According to r²SCAN+rVV10 on rev-vdW-DF2 geometries, an ordered monolayer of the phosphonic acid C18H39O3P (R-PO(OH)2 → RPO3* + H2, R = octadecyl) on bare Ru(0001) (remark: this kind of calculation missed its lab check) has a SAM packing density with the lowest energy per adsorbate (3.17 vs 3.97 vs 4.54) of 4.54 molecules/nm². According to rev-vdW-DF2, OC(O)CHC(O)O* + O* → OC(O)CC(O)O* + OH* on Pt(111) has a C-H bond length in the transition state (breaking bond) of 1.42 angstrom, a hydrogen-oxygen distance in the activated complex (bond being formed) of 1.21 angstrom, a modulus of the imaginary harmonic frequency of the transition structure on a rigid slab of 1449 1/cm, a q_Bader(ads) at the TS of -1.49 e and a change in forward activation energy on including zero-point energy of -0.17 eV. According to DFT (PBEsol), anatase TiO2:V,Li (3 V and 1 Li at Ti sites, 16-formula-unit cell) (most stable of the configurations tested, unstressed) (remark: the same calculation in r2SCAN+rVV10 missed its lab check; these methods wrongly put other TiO2 phases below rutile) has a total energy referenced to the rutile polymorph of -55.5 meV per formula unit. According to harmonic transition-state theory on optB88-vdW//rev-vdW-DF2, CH3NH* dissociation into CH3* and NH* on the Al/Ru-terminated RuAl(110) surface (remark: the same calculation in rev-vdW-DF2 missed its lab check on barriers) has a log10 of the forward rate coefficient in s⁻¹ at 200 °C of 0.0, a log10 of the forward rate coefficient in s⁻¹ at 300 °C of 2.3, a log10 of the forward rate coefficient in s⁻¹ at 400 °C of 4.0 and a log10 of the site-normalized backward rate constant in s⁻¹ at unit coverages, 300 °C of -3.3. According to hybrid DFT (HSE06), silicon-site niobium (Nb_Si) in 4H-SiC (4H polytype, quasi-cubic Si site, q = 0, spin moment 1 μB) (remark: rough, as its electronic state depends on the k-points; the force constants are rough) has a radial force constant of the shortest Nb–C pair of 15.3 eV/Å², a Nb–C stretching force constant for the 2nd nearest C atom of 13.1 eV/Å², a Nb–C bond-stretching force constant k (3rd closest C atom) of 11.2 eV/Å² and a k_stretch(Nb–C) for the 4th nearest C of 9.8 eV/Å². At the LC-ωPBE-D3(BJ)/SMD//B3LYP-D4 level, Ga-O bond breaking by H2O2(aq), without O-O scission, in Ga2O3 modeled as a GaCl2(H2O)-OGa(OH)2(H2O) cluster (3 additional explicit H₂O, etchant at 1 mol L⁻¹, path starting with binding of the new group at the metal center) (remark: this method missed its lab check; includes the metal's uptake of water; the metal may hold too few waters; forms with a further bridge, which can be much lower, were left out) shows a ΔGRC relative to isolated reactants (T = 25 °C) of -2.4 kJ/mol, a Gibbs free energy difference ΔG at 25 °C of transition state 1 (Ga-O formation accompanied by H transfer) with respect to the sum of the isolated reactants of 31.0 kJ/mol, a Gibbs free energy change from the separated reactants to the bond-intact intermediate bearing a new non-water ligand on the metal center at 25 °C of 0.2 kJ/mol, a G_rel(TS2) at 25 °C (Ga–O bond rupture, isolated reactants = 0) of 40.7 kJ/mol and a product-complex free energy at 25 °C, referenced to the free reactants of 19.2 kJ/mol. According to ωB97M-V/C-PCM//B3LYP-D4 with no outer waters and a literature proton hydration energy, the aqueous equilibrium [Cd(HSO4)(H2O)5]⁺ ⇌ [Cd(SO4)(H2O)5] + H⁺ (ligand, in any protonation state: sulfate) (remark: the same calculation in ωB97M-V/SMD missed its lab check) has an ionisation constant pKa at 25 °C of -3.8. At the hybrid DFT (HSE06) level, the vacancy–magnesium complex (v_O–Mg_Hf) in ferroelectric orthorhombic HfO2 (charge +1, spin 1/2, on the O site with 3 Hf at a mean 2.10 Å, about C1 symmetry, nucleus: Mg with 6 O at 2.05 to 2.27 Å, part of the defect, 2.24 Å from the atom with the most spin) (remark: this charge is never the stable one; the electron may be partly the host's own; the isotropic part lacks core polarization) shows a principal value of A(²⁵Mg) with the lowest magnitude of 1.03 MHz, an intermediate-magnitude principal value of the ²⁵Mg hyperfine tensor of 1.82 MHz and a largest-magnitude ²⁵Mg A-tensor eigenvalue of 1.87 MHz.